Computed values

We ran HLE16 on TlAuI$_{6}$ (C2/m) and found that its computed band gap is 1.27 eV.